First-principles data

r2SCAN gives interstitial C adjacent to substitutional B in elemental silicon (charge 0, C2v symmetry, local vibrational mode: the 2nd highest of 4) a harmonic frequency of 796 cm-1, a harmonic mode frequency ω (64-site supercell, Brillouin zone sampled at one point) of 805 cm-1 and a harmonic vibrational wavenumber after ¹²C → ¹³C isotopic substitution of the defect's C of 771 cm-1.

RPBE//rev-vdW-DF2 gives cyclo[C(CH(CH<sub>3</sub>)<sub>2</sub>)CHCHC(CH<sub>3</sub>)(O)CHCH]* → cyclo[C(CH(CH<sub>3</sub>)<sub>2</sub>)CHCC(CH<sub>3</sub>)(O)CHCH]* + H* on Ru(10-15) (remark: not checked against measurements) a reaction energy with each species adsorbed separately of 0.27 eV.